First-principles data

We ran r2SCAN on orthorhombic IrBaRb2O5 (Immm) and found that its nearest neighbours (Ir–O) is 1.93 Å, its nearest neighbours (Ba–O) is 2.85 Å and its nearest neighbours (Rb–O) is 2.85 Å.
When triclinic Pd2FeNa3O6 (P-1) is calculated with r²SCAN+U, the volume is 11.1 Å³ per atom.
We ran r2SCAN on cubic CuNi (Fd-3m) and found that its log moment slope with log volume is 2.78 and its hydrostatic bulk modulus is 187 GPa.
We ran r2SCAN on NbNi6Ga (P4/mmm) and found that its electrons per atom (filled shells, Ga 4p) is 2.6 and its band centre from the Fermi level (filled shells, Ga 4p) is -4.42 eV.
We ran r2SCAN on tetragonal PbAgF4 (I4/mcm) and found that its electrons per atom (filled shells, F 2p) is 5.6 and its band centre from the valence band top (filled shells, F 2p) is -3.30 eV.
When MgMnCl6 (C2) is calculated with HSE06, the computed least direct gap is 2.30 eV.
We ran r2SCAN on orthorhombic Al3Ni3Zr2Hf (Amm2) and found that its computed band gap is 0.00 eV.
We ran r2SCAN on rhombohedral Cr3Ta2Ge (R-3m) and found that its states at the Fermi level is 0.30 per eV per atom.
We ran r2SCAN on hexagonal Nb5Ge3C (P6_3/mcm) and found that its states at the Fermi level per eV per atom of its element (Nb 4d) is 0.57, its states at the Fermi level per eV per atom of its element (Ge 4s) is 0.010, its states at the Fermi level per eV per atom of its element (Ge 4p) is 0.089 and its states at the Fermi level per eV per atom of its element (C 2p) is 0.11.
We ran r2SCAN on orthorhombic ZnNb5 (Cmmm) and found that its electrons per atom (filled shells, Nb 4d) is 4.3, its band centre from the Fermi level (filled shells, Nb 4d) is -1.76 eV, its electrons per atom (filled shells, Zn 3d) is 9.9 and its band centre from the Fermi level (filled shells, Zn 3d) is -7.07 eV.
When orthorhombic CrVNb (Imma) is calculated with r2SCAN, the shear modulus is 82.5 GPa, the Young's modulus is 218 GPa, the Poisson ratio is 0.32, the density is 7.51 g/cm³, the hydrostatic bulk modulus is 200 GPa and the universal anisotropy index is 0.06.
When Rb2NiAuO4 (Cm) is calculated with r²SCAN+U, the bulk over shear modulus is 2.32, the longitudinal sound speed is 3.34 km/s, the transverse sound speed is 1.75 km/s, the mean sound speed is 1.95 km/s, the Debye temperature is 212 K and the minimum lattice thermal conductivity is 0.50 W/(m K).
When V3MnFe2 (P4/mmm) is calculated with r2SCAN, the volume is 13.1 Å³ per atom.
When tetragonal CuRh2Ti3 (P4/mmm) is calculated with r2SCAN, the net magnetic moment is 0.00 μB per atom.
We ran r2SCAN on Ir2S3 (Pbcn) and found that its mean Bader charge (Ir) is 0.59 e and its mean Bader charge (S) is -0.39 e.
We ran r2SCAN on cubic AuMg2Sc (F-43m) and found that its interband ε2 (0.5 eV) is 0.57, its interband ε2 (0.75 eV) is 26, its interband ε2 (1 eV) is 54, its interband ε2 (1.25 eV) is 43, its interband ε2 (1.5 eV) is 25 and its interband ε2 (2 eV) is 12.